Calculated properties

hybrid DFT (HSE06) gives O on N's site with added H near the interface of Al2O3 on GaN(0001) (d = 4.1 Å into GaN, interface 1: Ga-polar GaN(0001)/Al₂O₃) (remark: one site in one model; the passivant doesn't stay bonded at the defect; its depth differs with its charge; not checked against measurements) a H binding energy (positive if bound) relative to interstitial H 5.1 Å into GaN, Fermi level at the GaN VBM of 0.41 eV and a dissociation energy to interstitial H 5.1 Å inside the GaN, Fermi level at the middle of the GaN band gap of 0.41 eV.